[RPBE on r²SCAN geometries] TiC (Fm-3m), Ir solute, Δμ_i ≤ 0 and vacancy E_f ≥ 0 as the only bounds on the rich limits, no limits from other compounds (remark: the same calculation in r2SCAN missed its lab check): equilibrium activation energy of diffusion by Ti vacancies, from its most stable site (Ti-rich) = 9.65 eV, equilibrium activation energy of diffusion by C vacancies, from its most stable site (Ti-rich) = 4.44 eV, equilibrium activation energy of diffusion by Ti vacancies, from its most stable site (C-rich) = 9.15 eV, equilibrium activation energy of diffusion by C vacancies, from its most stable site (C-rich) = 5.94 eV